TlRuCl$_{6}$ (R$\bar{3}$m) by r²SCAN+rVV10 -> sizes of spin moments (with spin-orbit coupling, Ru) 1.69 μB
Mn$_{3}$Sb(PO$_{4}$)$_{6}$ (R3) by HSE06 -> theoretical band gap 0.2 eV
LiFe(HPO3)2 (I-42d) by r²SCAN+U -> electrons per atom (filled shells, O 2p) 5.1, band centre from the valence band top (filled shells, O 2p) -2.58 eV
Pd$_{5}$AgAu$_{6}$ (Cmmm) by r²SCAN -> elastic constant (C44) 66.2 GPa, elastic constant (C55) 63.5 GPa, elastic constant (C66) 45.3 GPa
Hf3Ni2IrGa3 (P-62m) by r²SCAN -> interband ε2 (3 eV) 16, interband ε2 (5 eV) 11
Tl$_{2}$PdF$_{4}$ (C2/m) by r²SCAN -> mean electron effective mass 3.10 m_e
PdC$_{10}$N$_{2}$H$_{10}$Cl$_{4}$ (C2/m) by r²SCAN+rVV10 shifted to the HSE06 gap -> theoretical onset above band gap 0.07 eV, onset of direct absorption at 10 per μm 4.33 eV, direct absorption at 589 nm 0.00 per μm, efficiency of an ideal solar cell 0.5 μm thick by direct absorption 9.7 %
Sr$_{2}$TaWO$_{6}$ (Fm$\bar{3}$m) by HSE06 -> sizes of the largest moments within atomic spheres (W) 1.23 μB
C$_{6}$H$_{10}$N$_{8}$O$_{12}$Sr (C2/c) by r²SCAN+rVV10 -> mean Bader basin volume (Sr) 17.1 Å³, mean Bader basin volume (C) 7.6 Å³, mean Bader basin volume (O) 15.7 Å³, mean Bader basin volume (N) 10.1 Å³, mean Bader basin volume (H) 2.7 Å³
Zn3I2Cl4 (P-4m2) by r²SCAN+rVV10 -> theoretical least direct gap with spin-orbit coupling 1.94 eV
ScUF$_{6}$ (Fm$\bar{3}$m) by r²SCAN+U -> electron density of states mass 6.1 m_e, effective density of conduction states at 300 K 3.8e+20 per cm³, distance to the next conduction band of its spin 0.00 eV, distance to the conduction bottom of the other spin 0.13 eV, hole density of states mass 41 m_e, effective density of valence states at 300 K 6.5e+21 per cm³
NpGe$_{3}$ (Pm$\bar{3}$m) by r²SCAN -> formation energy -0.3 eV/atom
AgAuF$_{3}$ (Pmmn) by r²SCAN shifted to the HSE06 gap -> refractive index at long wavelengths 3.01, electronic permittivity 9.04, birefringence at long wavelengths 2.584, birefringence at 589 nm 12.913, onset of direct absorption at 1 per μm 2.08 eV, theoretical onset above band gap 0.17 eV
Y$_{2}$Au$_{3}$Ga$_{4}$Al (P$\bar{4}$m2) by r²SCAN -> colour CIELAB (L*) 78, colour CIELAB (a*) -1, colour CIELAB (b*) 4, colour CIELAB (C*) 4
Rh$_{2}$Ir$_{3}$S$_{8}$ (C2/m) by r²SCAN -> formation energy -0.5 eV/atom
Cu$_{2}$At$_{3}$ (Imm2) by r²SCAN+rVV10 -> permittivity at 633 nm (ε1) 2.9, permittivity at 633 nm (ε2) 0.99
Hg$_{2}$Mo$_{5}$O$_{16}$ (P2/c) by r²SCAN shifted to the HSE06 gap -> refractive index at 589 nm (along b) 2.25, refractive index at 589 nm (at 49° from c) 2.36, refractive index at 589 nm (at 29° from a) 2.51
V$_{3}$Ni$_{4}$P$_{4}$ (Pm) by r²SCAN -> shear modulus 98.2 GPa, Young's modulus 250 GPa, Poisson ratio 0.27, density 6.25 g/cm³, hydrostatic bulk modulus 182 GPa, universal anisotropy index 0.20
Y$_{3}$ScC$_{2}$ (C2/m) by r²SCAN+rVV10 -> field gradient Vzz (Sc) 1.36 ×10²¹ V/m², field gradient's asymmetry (Sc) 0.13, quadrupole coupling size (Sc) 7.24 MHz, highest NQR line (Sc) 1.55 MHz
CsLaSeS (R3m) by r²SCAN+SOC -> valence split off energy 0.28 eV, valence spin splitting 0.00 meV, conduction spin splitting 0.00 meV
Ba6Y2Ti4O17 (P63/mmc) by HSE06 -> theoretical band gap 4.3 eV
La$_{6}$CoNiSn$_{2}$ (I4/mmm) by r²SCAN -> plasma frequency 2.25 eV, rms Fermi velocity 3.51 ×10⁵ m/s, resistivity times mean free path 35.6 ×10⁻¹⁶ Ω m², lowest plasma frequency 2.00 eV, highest plasma frequency 2.37 eV, resistivity times mean free path along best axis 32.4 ×10⁻¹⁶ Ω m²
La$_{2}$InSi (Amm2) by r²SCAN -> nearest neighbours (In–Si) 2.75 Å, nearest neighbours (La–Si) 3.27 Å
BiScTaO$_{6}$ (P4$_{2}$nm) by r²SCAN -> quadrupole coupling size (Sc) 14.0 MHz, highest NQR line (Sc) 2.98 MHz, field gradient Vzz (Ta) -13.5 ×10²¹ V/m², field gradient's asymmetry (Ta) 0.88, quadrupole coupling size (Ta) 1032 MHz, highest NQR line (Ta) 203 MHz